{"compound": "Sr3Ga2P4", "space_group": "C2/c", "method": "DFT-r2SCAN", "Froehlich coupling parameter of the electron polaron": 0.877, "e⁻ polaron binding energy [meV]": 27, "polaronic electron mass [m_e]": 0.48, "Fröhlich polaron coupling constant for holes": 0.855, "polaron binding energy for holes [meV]": 28, "effective mass of the hole polaron [m_e]": 0.46}
{"compound": "CuYBaSe3", "space_group": "Cmcm", "method": "r2SCAN+rVV10 and r2SCAN", "Froehlich coupling parameter of the electron polaron": 1.49, "e⁻ polaron binding energy [meV]": 35, "polaronic electron mass [m_e]": 0.77, "Fröhlich polaron coupling constant for holes": 1.54, "polaron binding energy for holes [meV]": 36, "effective mass of the hole polaron [m_e]": 0.78}
{"compound": "ZrHfSi2O8", "space_group": "I-4m2", "method": "DFT-r2SCAN", "Froehlich coupling parameter of the electron polaron": 4.22, "e⁻ polaron binding energy [meV]": 357, "Fröhlich polaron coupling constant for holes": 4.07, "polaron binding energy for holes [meV]": 343, "⟨ħω_LO⟩ [meV]": 79}
{"compound": "strontium tellurite", "space_group": "P21/c", "method": "DFT-r2SCAN", "Froehlich coupling parameter of the electron polaron": 4.37, "e⁻ polaron binding energy [meV]": 202, "Fröhlich polaron coupling constant for holes": 7.41, "⟨ħω_LO⟩ [meV]": 43}
{"compound": "AuSbS2", "space_group": "C2/c", "method": "r2SCAN+rVV10 and r2SCAN", "Froehlich coupling parameter of the electron polaron": 0.672, "e⁻ polaron binding energy [meV]": 15, "polaronic electron mass [m_e]": 0.52, "⟨ħω_LO⟩ [meV]": 22}
{"compound": "Al5P3Se3", "space_group": "Pmm2", "method": "DFT-r2SCAN", "Froehlich coupling parameter of the electron polaron": 0.499, "e⁻ polaron binding energy [meV]": 22, "polaronic electron mass [m_e]": 0.42, "Fröhlich polaron coupling constant for holes": 0.935, "polaron binding energy for holes [meV]": 44, "effective mass of the hole polaron [m_e]": 1.3}
{"compound": "MoZn2MgN4", "space_group": "I-42m", "method": "DFT-r2SCAN", "Froehlich coupling parameter of the electron polaron": 0.896, "e⁻ polaron binding energy [meV]": 68, "polaronic electron mass [m_e]": 0.78, "Fröhlich polaron coupling constant for holes": 1.07, "polaron binding energy for holes [meV]": 81, "effective mass of the hole polaron [m_e]": 1.3}
{"compound": "Zn5In2S8", "space_group": "I-4m2", "method": "DFT-r2SCAN", "Froehlich coupling parameter of the electron polaron": 0.662, "e⁻ polaron binding energy [meV]": 23, "polaronic electron mass [m_e]": 0.22, "Fröhlich polaron coupling constant for holes": 1.47, "polaron binding energy for holes [meV]": 52, "⟨ħω_LO⟩ [meV]": 34}
{"compound": "ErTlS2", "space_group": "R-3m", "method": "r2SCAN+rVV10 and r2SCAN", "Froehlich coupling parameter of the electron polaron": 2.35, "e⁻ polaron binding energy [meV]": 69, "polaronic electron mass [m_e]": 1.6, "Fröhlich polaron coupling constant for holes": 1.43, "polaron binding energy for holes [meV]": 42, "effective mass of the hole polaron [m_e]": 0.46}
{"compound": "calcium metaniobate", "space_group": "C2/m", "method": "DFT-r2SCAN", "Froehlich coupling parameter of the electron polaron": 3.22, "e⁻ polaron binding energy [meV]": 247, "polaronic electron mass [m_e]": 3.3, "Fröhlich polaron coupling constant for holes": 3.58, "polaron binding energy for holes [meV]": 289, "⟨ħω_LO⟩ [meV]": 75}
{"compound": "tungstia", "space_group": "P212121", "method": "DFT-r2SCAN", "Froehlich coupling parameter of the electron polaron": 1.94, "e⁻ polaron binding energy [meV]": 165, "polaronic electron mass [m_e]": 1.2, "⟨ħω_LO⟩ [meV]": 84}
{"compound": "Y2CBr2", "space_group": "R-3m", "method": "r2SCAN+rVV10 and r2SCAN", "Froehlich coupling parameter of the electron polaron": 1.63, "e⁻ polaron binding energy [meV]": 74, "polaronic electron mass [m_e]": 0.85, "⟨ħω_LO⟩ [meV]": 46}